Calculated properties

r²SCAN+rVV10 run on WMoTe4 (space group Cc) finished: hole mass (harmonic mean over directions) = 1.330 m_e
PBE run on aluminum niobate (AlNbO₄) (space group Cmmm) finished: hole mass (harmonic mean over directions) = 1.730 m_e, shear modulus (Hill average) = 109.8 GPa, Young's modulus (Hill average) = 279.0 GPa, Poisson's ratio (Hill average) = 0.270, longitudinal speed of sound in a polycrystal = 8.533 km/s
LDA run on SbNbC₂, 2D sheet, uniaxial ΔL/L_0 = -2.4% along the in-plane direction orthogonal to a shortest lattice vector finished: hole mass (harmonic mean over directions) = 0.586 m_e
PBE run on CdBe₄S₄Te (space group R3m) finished: hole mass (harmonic mean over directions) = 0.349 m_e
PBE+U run on LiLaZrTiO₆ (space group P2/m) (remark: doubtful) finished: hole mass (harmonic mean over directions) = 1.648 m_e
r²SCAN+D3(BJ)-ATM run on NaLiI₆O₁₆ (space group P4̄), (100) biaxial strain, ε = -1.6% (remark: doubtful: the cells may differ in a second way, such as a distortion that only some of them made, so their differences needn't come from the stated change) finished: hole mass (harmonic mean over directions) = 3.207 m_e
LDA run on KLaTi₂O₆ (space group Fm3̄m) (remark: doubtful) finished: hole mass (harmonic mean over directions) = 1.190 m_e
PBE run on CdHgBe₃Se₅ (space group Imm2), +2.4% strain along [100], no Poisson relaxation finished: hole mass (harmonic mean over directions) = 0.283 m_e, energy relative to the unstrained cell = 3.856 meV/atom, uniaxial stress, positive in tension = 2.308 GPa
optB88-vdW run on CuScCl₄ (space group P2/m), in the unit cell of CuInCl₄ (remark: doubtful) finished: hole mass (harmonic mean over directions) = 2.192 m_e
optB86b-vdW run on MgCd₂SnO₄ (space group Amm2), -2% [010] uniaxial strain finished: hole mass (harmonic mean over directions) = 0.569 m_e
PBE run on BAlPSb (space group P3m1) finished: hole mass (harmonic mean over directions) = 0.265 m_e
PBE run on PbZrO₂Se (space group P4/mmm), P = 3 GPa finished: hole mass (harmonic mean over directions) = 0.181 m_e
AM05 run on LiInBr₂ (space group P4/mmm) finished: hole mass (harmonic mean over directions) = 0.764 m_e
PBEsol+U run on Li2TiWO6 (space group R3) finished: hole mass (harmonic mean over directions) = 1.969 m_e
PBEsol run on YLuTa₂O₈ (space group C2), +3% [010] uniaxial strain finished: hole mass (harmonic mean over directions) = 1.855 m_e, energy relative to the unstrained cell = 6.155 meV/atom, uniaxial stress, positive in tension = 5.642 GPa
RPBE run on TaNO (space group C2/m), -1.6% uniaxial strain along [100] (remark: doubtful) finished: hole mass (harmonic mean over directions) = 1.113 m_e
PBEsol run on alpha-tungsten trioxide (space group P4/nmm), (001) biaxial strain, ε = +0.75% (remark: doubtful) finished: hole mass (harmonic mean over directions) = 1.677 m_e
LAK run on HfSi3O8 (space group P3), at 1.5 GPa finished: hole mass (harmonic mean over directions) = 2.270 m_e
RPBE run on Hf2Zr3O10 (space group R-3m) finished: hole mass (harmonic mean over directions) = 0.714 m_e
RPBE+D3 run on In₂SeS (space group Pmn2₁) finished: hole mass (harmonic mean over directions) = 0.431 m_e
PBE run on InGaAlP₃ (space group P3m1), (0001) biaxial strain, ε = +2% finished: hole mass (harmonic mean over directions) = 0.228 m_e
PBEsol run on MgZnW2O8 (space group P2), +0.5% uniaxial strain along [001] (remark: doubtful) finished: hole mass (harmonic mean over directions) = 2.333 m_e
PBEsol run on Zn₂SeTe (space group Pm), (001) biaxial strain, ε = -0.75% finished: hole mass (harmonic mean over directions) = 0.198 m_e, energy relative to the unstrained cell = 1.267 meV/atom, mean in-plane stress, positive in tension = -0.888 GPa
TASK run on WSTe (space group R3m), at 2 GPa finished: hole mass (harmonic mean over directions) = 0.645 m_e
r2SCAN run on InGa₃Al₂N₆ (space group Cm), +2% strain along [010], no Poisson relaxation finished: hole mass (harmonic mean over directions) = 0.533 m_e, energy relative to the unstrained cell = 4.827 meV/atom, uniaxial stress, positive in tension = 6.508 GPa
r2SCAN run on In₂PAs (space group Cm) finished: hole mass (harmonic mean over directions) = 0.064 m_e
r²SCAN+D3(BJ) run on 2H-aluminum nitride, (101̄0) biaxial strain, ε = -2.4% finished: hole mass (harmonic mean over directions) = 0.694 m_e, energy relative to the unstrained cell = 16.27 meV/atom, mean in-plane stress, positive in tension = -10.73 GPa
TASK run on PbZnSe₂ (space group R3m) finished: hole mass (harmonic mean over directions) = 0.525 m_e
MS2 run on K5AgSe3 (space group P-62m) (remark: doubtful) finished: hole mass (harmonic mean over directions) = 4.312 m_e
r2SCAN run on HfGe3O8 (space group Cmmm) finished: hole mass (harmonic mean over directions) = 1.587 m_e
revTPSS run on YGa₂AlN₄ (space group P4̄2m) finished: hole mass (harmonic mean over directions) = 1.201 m_e
RPBE run on cubic perovskite rubidium lead iodide finished: hole mass (harmonic mean over directions) = 0.186 m_e, shear modulus (Hill average) = 5.77 GPa, Young's modulus (Hill average) = 15.04 GPa, elastic constant C11 = 29.69 GPa, elastic constant C12 = 4.36 GPa